First-principles data

FeNb2S6 (space group Cc) / HSE06+D3(BJ) / net moment: 0.00 μB per atom
triclinic NbV₃O₁₀ (space group #1), pressurized to 3 GPa / HSE / calculated band gap: 3.10 eV